## WRu2Co (P4/mmm, #123)
HSE06 results
calculated energy band gap: 0.00 eV

## ordered In0.5Ga0.5S (R3m, #160), ε_[0001] = -1%, uniaxial
HSE06+D3(BJ) results
calculated energy band gap: 1.88 eV

## Hf2PtSe3Te3 (Cm, #8), ε_[010] = -2%, uniaxial
r2SCAN+D3(BJ)-ATM+SOC results
remark: doubtful: the gap is so narrow that the bands may be crossed or inverted
calculated energy band gap: 0.14 eV

## Mg2GeO4 (Fd-3m)
DD-r2SCANH results
calculated energy band gap: 7.07 eV
observed: Mg2GeO4 (spinel, Fd-3m): optical gap = 5.1 eV (film, spectroscopic ellipsometry)

## GaAlNSb (Cc, #9)
DD-RSH-CAM results
calculated energy band gap: 0.76 eV

## MgCd2ZnTe4 (R3m)
HSE03 results
calculated energy band gap: 1.56 eV

## ordered Sc0.5Al0.5N (P4/nmm, #129)
rSCAN results
calculated energy band gap: 0.62 eV

## Cs2AgBiBr6 (Fm-3m, #225)
HSE06 results
calculated energy band gap: 2.23 eV
observed: band gap = 2.19 eV (double perovskite)

## Mg3Zn4S7 (R3m, #160), in the unit cell of Mg3Zn4Se7
HSE06 results
calculated energy band gap: 2.77 eV

## SrHgIn2Ge (I4mm, #107), -0.8% biaxial strain parallel to (110)
HSE06 results
calculated energy band gap: 0.00 eV

## Au4CuAl (Cmmm, #65)
SCAN results
calculated energy band gap: 0.00 eV

## LiZnPO4 (I-4, #82)
HSE06 results
calculated energy band gap: 6.19 eV